r²SCAN+SOC gives rhombohedral Lu2STe [R3m, #160] (remark: doubtful: it includes the strain energy of another functional's geometry) a formation energy from the elements of -1.73 eV atom⁻¹. DFT (LDA) gives orthorhombic KNbS3 [Amm2, #38] a formation energy from the elements of -1.11 eV atom⁻¹. DFT-HSE06 gives tetragonal F5K2MoO [I4mm, #107] a formation energy from the elements of -2.74 eV atom⁻¹. BEEF-vdW gives monoclinic Cu4GeMg2S8Si [Pm, #6] (remark: doubtful: it includes the strain energy of another functional's geometry) a formation energy from the elements of -0.71 eV atom⁻¹. DFT-HSE06 gives cubic K2LiSb [F-43m, #216] a formation energy from the elements of -0.45 eV atom⁻¹. DFT-r2SCAN gives orthorhombic MnTaV [Imma, #74] a formation energy from the elements of -0.12 eV atom⁻¹. DFT-HSE06 predicts that cubic NiP4Pt3Ru4 [P-43m, #215] has a formation energy from the elements of -0.63 eV atom⁻¹. DFT-PBEsol gives SnGeP2 [I-42d] a formation energy from the elements of 0.13 eV atom⁻¹. DFT-HSE06 predicts that monoclinic Co3PtRu2Ta2 [C2/m, #12] has a formation energy from the elements of -0.12 eV atom⁻¹. r²SCAN+rVV10 gives trigonal Cl2HRb3 [P-3m1, #164] a formation energy from the elements of -1.59 eV atom⁻¹. DFT-PBEsol gives orthorhombic Al2Fe6Ga3V [Immm, #71] a formation energy from the elements of -0.28 eV atom⁻¹. rVV10 gives 1T-titanium diselenide a formation energy from the elements of -1.08 eV atom⁻¹. r²SCAN+D3(BJ)-ATM predicts that triclinic AlCdInSeTe3 [P1, #1] has a formation energy from the elements of -0.60 eV atom⁻¹. PET-MAD-S 1.6 (machine-learned potential) predicts that Ga3BNAs3 [Amm2] has a formation energy from the elements of -0.23 eV atom⁻¹. DFT-PBEsol gives tetragonal P2RhRuSr [I-4m2, #119] a formation energy from the elements of -1.01 eV atom⁻¹. DFT-HSE06 predicts that rhombohedral AgLaNiZn [R3m, #160] has a formation energy from the elements of -0.26 eV atom⁻¹.